r2SCAN meta-GGA gives Sc2Mg3 (space group R-3m) an average interband dielectric loss factor ε″ over the 800–2500 nm band of 54.
r2SCAN+rVV10 predicts that La4SiTeS2 (space group P2/m) has an average interband dielectric loss factor ε″ over the 800–2500 nm band of 8.6.
r2SCAN meta-GGA gives BaIn2Al (space group Cmcm) an average interband dielectric loss factor ε″ over the 800–2500 nm band of 31.
r2SCAN meta-GGA predicts that Pd2Pt4Ag (space group C2/m) has an average interband dielectric loss factor ε″ over the 800–2500 nm band of 81.
r2SCAN meta-GGA gives AgSb (space group C2/m) an average interband dielectric loss factor ε″ over the 800–2500 nm band of 10.
r2SCAN+rVV10 gives BiPdTe (space group Pmn21) an average interband dielectric loss factor ε″ over the 800–2500 nm band of 29.
r2SCAN meta-GGA gives CaIr2GaGe (space group P4/nmm) an average interband dielectric loss factor ε″ over the 800–2500 nm band of 36.
r2SCAN meta-GGA predicts that Nb6CP2 (space group C2/m) has an average interband dielectric loss factor ε″ over the 800–2500 nm band of 43.
r2SCAN meta-GGA gives Ti3Nb3Si4 (space group Amm2) an average interband dielectric loss factor ε″ over the 800–2500 nm band of 38.
r2SCAN meta-GGA gives Mo3B2 (space group P4/mbm) an average interband dielectric loss factor ε″ over the 800–2500 nm band of 61.
r2SCAN meta-GGA gives PdO2 (space group P42/mnm) an average interband dielectric loss factor ε″ over the 800–2500 nm band of 4.0.
r2SCAN meta-GGA gives IrPd3Pt4 (space group I4/mmm) an average interband dielectric loss factor ε″ over the 800–2500 nm band of 80.
r2SCAN meta-GGA predicts that Hf2Au3 (space group P4/nmm) has an average interband dielectric loss factor ε″ over the 800–2500 nm band of 25.
r2SCAN meta-GGA predicts that Pt4Cu3 (space group C2/m) has an average interband dielectric loss factor ε″ over the 800–2500 nm band of 73.
r2SCAN meta-GGA predicts that YTi2Pt2In3 (space group Amm2) has an average interband dielectric loss factor ε″ over the 800–2500 nm band of 42.
r2SCAN meta-GGA gives Mn5FeCo4 (space group P4/mmm) an average interband dielectric loss factor ε″ over the 800–2500 nm band of 43.